Simulation summary

## Al4 N3 P1 in Pm, no. 6, neutral nitrogen monovacancy (site 2 of 3), 32-atom cell
PBEsol results
remark: doubtful: the moment doesn't fit the electron count, so bands are partly filled on this k-mesh
net spin moment of the cell: 0.777 μB
largest spin moment on one atom: 0.048 μB

## Ag2Cu3 intermetallic in P42/m, no. 84, cadmium replacing copper (next to 6 Ag and 6 Cu), 1 in 18
AM05 results
density of states within about 0.4 eV of the Fermi level: 0.286 states/eV per atom

## Ge6 Mg5 O24 Zn7 in P1, no. 1
r²SCAN results
mean distance from Mg to its 4 nearest neighbours: 1.951 Å

## copper hafnium sulfide Cu2HfS3 in P21/m, no. 11
HSE06 results
shortest distance between two atoms: 2.260 Å